compound	system	functional	remark	reaction energy per molecule relative to the uncoated surface and gas-phase molecules (negative = favorable) [eV]
unmodified HfO2(001) in the monoclinic phase	ordered monolayer of the carboxylic acid C19H38O2 (R-COOH → RCOO* + H*, R = octadecyl, H* on a surface anion), 2-molecule cell, 2.53 molecules/nm²	optB88-vdW on rev-vdW-DF2 geometries	not checked against measurements; includes a rearrangement of the surface	-4.57